First-principles data

Formula & Symmetry & Case & Method & Mean atomic volume [Å3/atom] \\
\hline
C5 Si4 Sn1 & I-4, tetragonal & - & DFT (PBEsol) & 11.3 \\
As5 In6 N1 & P31m, trigonal & (10-10) plane strained biaxially by +1% & DFT (PBEsol) & 25.8 \\
LaCdSi2 (lanthanum cadmium silicide) & P-3m1, trigonal & - & DFT (PBEsol) & 22.4 \\
Al1 Ca3 Ga2 La3 Si3 & C2, monoclinic & - & HSEsol & 25.6 \\